| formula | case | functional | remark | Cl-In distance in the product between the atoms that were meant to bond [Å] | r(S–O) for the newly formed bond, product [angstrom] |
|---|---|---|---|---|---|
| (111)-oriented bixbyite In$_2$O$_3$ with a clean surface | ligand transfer O* + SOCl2 → O-SOCl* + Cl*, which hands Cl to a top In atom (originally bonded to 5 O), surface area of 1.78 nm² per cell | r²SCAN+rVV10 | the ligand ends on another atom | 4.02 | 1.52 |